Computed values

According to DFT-LDA, MnIr3 (Pm-3m) has a DOS within ~0.2 eV of E_F of 0.900 states/eV per atom, a Fermi velocity averaged over the Fermi surface of 4.703 10⁵ m/s, a DOS spin polarization near E_F of 32.55 % and a largest atomic spin magnetic moment of 2.071 μ_B.
At the r²SCAN level, Sn3Np (P4/mmm) (+0.5% equibiaxial strain in (100)) shows a total magnetic moment per atom of 0.00 Bohr magnetons per atom.
At the BLYP+D3(BJ) level, CdCs4As2 (R-3m) shows a lowest optical-branch frequency at the BZ center (negative for an imaginary mode) of 24.35 cm⁻¹.
According to r²SCAN, TiNi4In3 (I4/mmm) has a cell length a of 4.355 angstrom, a lattice parameter c of 12.33 angstrom, a crystallographic density D_x of 8.908 g/cc and a mean nearest-neighbour distance of 2.635 angstrom.
According to HSE12s, Mg6MnAs2 (P-62m) (+1.5% uniaxial strain along [0001]) has a calculated VBM–CBM gap of 0.00 eV.
According to HSE, Ti2CSb (P63/mmc) has a lowest optical-branch frequency at the BZ center (negative for an imaginary mode) of 83.65 cm⁻¹.
At the GGA-PBEsol level, Al3Ga2InAs6 (R3) shows a formation energy from the elements of -0.34 eV/atom.
At the GFN1-xTB (tight binding) level, PtSnTi2S8 (P2/m) (remark: doubtful: it relaxed to a cell whose proportions differ from the given one's by over 8%) shows a DOS within ~0.4 eV of E_F of 0.582 states/eV per atom.